[r2SCAN+rVV10] Fm-3m PrN(100) on P42/mnm TiO2(100): work of separation = 0.810 J/m², shortest distance across = 2.57 Å, interface dipole = -2.25 eV
[r2SCAN+rVV10] tetragonal SrHBr (001) grown on cubic InP (110), coincidence cell 2: work of separation = 0.182 J/m², shortest distance across = 3.42 Å, interface dipole = -0.0755 eV
[r2SCAN+rVV10] orthorhombic SrSnO3 (010) grown on cubic GaAs (100), coincidence cell 2: work of separation = 1.52 J/m², shortest distance across = 1.95 Å, interface dipole = -0.309 eV
[r2SCAN+rVV10] orthorhombic Bi2MoO6 (110) grown on B3 BeTe (100), coincidence cell 2: work of separation = 1.19 J/m², shortest distance across = 1.54 Å, interface dipole = -1.70 eV
[r2SCAN+rVV10] hexagonal Zr (10-10) grown on orthorhombic Ir2Si (001), coincidence cell 3: work of separation = 5.26 J/m², shortest distance across = 2.53 Å, contact potential = -1.18 eV
[r2SCAN+rVV10] rutile-type RuO2 (100) grown on body-centered cubic W (110): work of separation = 4.94 J/m², shortest distance across = 2.04 Å, contact potential = 0.789 eV
[r2SCAN+rVV10] Pmmn Ag3Sn(100) on P213 RhSi(111), fit 2: work of separation = 2.31 J/m², shortest distance across = 2.47 Å, contact potential = -0.496 eV
[r2SCAN+rVV10] cubic ScAs (100) grown on high-temperature BaSiO3 (001) (remark: this method failed a lab check: work of separation): work of separation = 0.767 J/m²
[r2SCAN+rVV10] face-centered cubic Au (111) grown on trigonal La2O2Se (01-11) (remark: this method failed a lab check: work of separation): work of separation = 0.913 J/m²
[r2SCAN+rVV10] orthorhombic Nb3B4 (001) grown on rhombohedral NaYS2 (0001) (remark: this method failed a lab check: work of separation): work of separation = 0.811 J/m²
[r2SCAN+rVV10] monoclinic Bi2Se3O10 (100) grown on tetragonal BaS3 (100): work of separation = 0.407 J/m², shortest distance across = 2.39 Å, interface dipole = 0.839 eV
[r2SCAN+rVV10] body-centered cubic Li (110) grown on CrB-type NiB (010): work of separation = 2.45 J/m², shortest distance across = 2.30 Å, contact potential = -1.92 eV
[r2SCAN+rVV10] tetragonal Nb5Si3 (110) grown on antifluorite K2Te (111), coincidence cell 2 (remark: this method failed a lab check: work of separation): work of separation = 0.717 J/m²
[r2SCAN+rVV10] Fm-3m Al(110) on Pnma GeSe(001), fit 3 (remark: this method failed a lab check: work of separation): work of separation = 0.850 J/m²
[r2SCAN+rVV10] tetragonal YPO4 (110) grown on cubic BaSnO3 (100): work of separation = 0.957 J/m², shortest distance across = 2.09 Å, interface dipole = 1.04 eV
[r2SCAN+rVV10] tetragonal NbPd3 (112) grown on cubic YPt3 (111): work of separation = 4.24 J/m², shortest distance across = 2.68 Å, contact potential = 0.451 eV
[r2SCAN+rVV10] tetragonal BaTiO3 (100) grown on rhombohedral YOF (0001): work of separation = 0.556 J/m², shortest distance across = 2.07 Å, interface dipole = 0.272 eV
[r2SCAN+rVV10] Pnma CuSbS2(001) on F-43m InP(100): work of separation = 0.701 J/m², shortest distance across = 2.21 Å, interface dipole = 0.205 eV
[r2SCAN+rVV10] F-43m InP(110) on Cmcm NaAlF4(010): work of separation = 0.200 J/m², shortest distance across = 3.06 Å, interface dipole = 0.282 eV
[r2SCAN+rVV10] tetragonal VNi3 (001) grown on fcc Cu (110), coincidence cell 4: work of separation = 3.79 J/m², shortest distance across = 2.25 Å, contact potential = 0.307 eV
[r2SCAN+rVV10] cubic antiperovskite Na3OCl (100) grown on trigonal CaMg2N2 (0001): work of separation = 0.929 J/m², shortest distance across = 2.04 Å, interface dipole = -0.707 eV
[r2SCAN+rVV10] I-42m Zr3GeO8(101) on I-42d CuAlS2(101), fit 2: work of separation = 1.53 J/m², shortest distance across = 1.70 Å, interface dipole = -2.04 eV
[r2SCAN+rVV10] tetragonal CdSiAs2 (110) grown on tetragonal K2PtCl4 (111): work of separation = 0.213 J/m², shortest distance across = 2.47 Å, interface dipole = 0.410 eV
[r2SCAN+rVV10] Fm-3m Ag(111) on I4/mcm Nb5Ge3(101): work of separation = 2.35 J/m², shortest distance across = 2.68 Å, contact potential = 0.495 eV
[r2SCAN+rVV10] Ti-terminated tetragonal perovskite-structured PbTiO3 (100) covered by Pd (111) (remark: this method failed a lab check: a work of adhesion's change between two substrates): work of separation = 1.36 J/m², work of adhesion (at most twice the metal's surface energy) = 1.36 J/m², contact angle = 106 degrees
[r2SCAN+rVV10] paratellurite-structured TeO2 (100) covered by Pt (111) (remark: this method failed a lab check: a work of adhesion's change between two substrates): work of separation = 0.890 J/m², work of adhesion (at most twice the metal's surface energy) = 0.890 J/m², contact angle = 125 degrees
[r2SCAN+rVV10] hexagonal Mg (10-10) grown on orthorhombic VB (010): work of separation = 2.83 J/m², shortest distance across = 2.48 Å, contact potential = -0.329 eV
[r2SCAN+rVV10] C49 ZrSi2 (010) grown on cubic V3Ge (100): work of separation = 4.06 J/m², shortest distance across = 2.33 Å, contact potential = 0.915 eV
[r2SCAN+rVV10] orthorhombic CaSnO3 (100) grown on rhombohedral LaAlO3 (10-14): work of separation = 3.43 J/m², shortest distance across = 1.93 Å, interface dipole = 0.156 eV
[r2SCAN+rVV10] tetragonal Pt3Ge (112) grown on cubic VFeSb (110) (remark: this method failed a lab check: work of separation): work of separation = 3.27 J/m²
[r2SCAN+rVV10] rock salt-structured KBr (001) covered by Zn (0001) (remark: this method failed a lab check: a work of adhesion's change between two substrates): work of separation = 0.300 J/m², work of adhesion (at most twice the metal's surface energy) = 0.299 J/m², contact angle = 119 degrees
[r2SCAN+rVV10] monoclinic Ca3V2O8 (11-2) grown on tetragonal CuInS2 (103), coincidence cell 2: work of separation = 1.15 J/m², shortest distance across = 2.18 Å, interface dipole = -1.13 eV